{"formula": "MoWIn2O8", "sg": "P-1", "xc": "PBEsol+DMFT", "largest persistent d-electron local moment in the paramagnet [Bohr magnetons]": 1.705, "largest instantaneous d-shell magnetic moment [Bohr magnetons]": 2.118}